Simulation summary

When a neutral As atom on Si's site in clean Si(001)-2×1 (2.36 nm² cell) is calculated with r2SCAN+rVV10, the mean length of the As atom's bonds to the host (in the top atomic layer) is 2.43 Å, the mean length of the As atom's bonds to the host (in the second atomic layer) is 2.43 Å, the mean length of the As atom's bonds to the host (in the third atomic layer (between the dimer rows)) is 2.45 Å, the mean length of the As atom's bonds to the host (in the third atomic layer (under a dimer row)) is 2.41 Å, the mean length of the As atom's bonds to the host (in the fourth atomic layer (between the dimer rows)) is 2.45 Å and the mean length of the As atom's bonds to the host (in the fourth atomic layer (under a dimer row)) is 2.41 Å.